PBEsol predicts that a (001)-oriented surface of rock-salt tin arsenide (t<sub>film</sub> = 8.6 Å) has an average nearest-neighbor distance of 2.803 angstrom, an extent of the slab's atomic coordinates along the surface normal of 5.721 angstrom and a minimum nearest-neighbour distance of 2.748 angstrom.
r²SCAN predicts that neutral V<sub>O</sub> in Föppl-structure lithium peroxide (32 atoms per supercell) has a maximum atomic displacement in the host lattice of 0.168 angstrom.